Simulation summary

A Ga atom (bonded to 5 O; to 4 O without the defect; 2.29 Å from the defect) (the higher in coupling of 2 such) at interstitial H (charge -1; as a hydroxyl; nearest metals Ga at 2.3 Å, Ga at 2.3 Å, Zn at 3.0 Å, Ga at 3.0 Å and Ga at 3.1 Å) in non-crystalline Ga-Zn oxide of metal composition Ga:Zn = 5:1 was studied in r2SCAN meta-GGA (remark: such values missed their lab check; a learned potential made the glass; the structure isn't a minimum in HSE06; metals trap two of the electrons), where its quadrupole coupling C_Q of ⁷¹Ga equals 19.1 MHz and its field-gradient asymmetry η equals 0.52.
A Ga atom (bonded to 5 O; to 4 O without the defect; 3.62 Å from the defect) at an O vacancy (charge +2; the missing O was bonded to 3 Ga; nearest metals Ga at 2.2 Å, Ga at 2.3 Å, Ga at 2.3 Å, Ga at 3.4 Å and In at 3.4 Å) in amorphous In-Ga oxide (In:Ga = 1:5) was studied in LAK on r²SCAN geometries (remark: such values missed their lab check; a learned potential made the glass), where its quadrupole coupling C_Q of ⁷¹Ga equals -24.2 MHz.
Within LAK on r²SCAN geometries, a Ga atom (bonded to 4 O; 1.92 Å from the defect) at an O vacancy (charge +2; the missing O was bonded to 3 Ga; nearest metals Ga at 1.9 Å, Ga at 2.4 Å, Ga at 2.7 Å, Ga at 3.0 Å and Ga at 3.2 Å) in Ga2O3 in the amorphous state (remark: such values missed their lab check; a learned potential made the glass) is found to have a quadrupole coupling C_Q of ⁷¹Ga of -16.2 MHz.